{"formula": "Sn2MgO3", "sg": "Cmme, #67", "case": "two-dimensional crystal, 1L nanosheet", "xc": "DFT (LDA)", "cleavage energy [J/m²]": 0.35}
{"formula": "Sn4Se3S5", "sg": "Cm, #8", "case": "two-dimensional crystal, 1L nanosheet", "xc": "PBE+D3", "cleavage energy [J/m²]": 0.37}
{"formula": "indium(III) telluride", "sg": "R-3m, #166", "case": "two-dimensional crystal, 3L", "xc": "PBE+D3(BJ)", "cleavage energy [J/m²]": 0.56}
{"formula": "boron phosphide", "sg": "P63/mmc, #194", "case": "two-dimensional crystal, 2L", "xc": "vdW-DF-C09", "cleavage energy [J/m²]": 0.51}